DFT results

monoclinic NaOH (space group P21/m), +2% biaxial strain in the (001) plane, other dimensions held by DFT (PBE) (remark: doubtful) -> hole mass (harmonic mean over directions) 1.436 m_e
B2 AuZn by DFT (PBE) (remark: doubtful) -> mean Fermi velocity 15.23 10⁵ m/s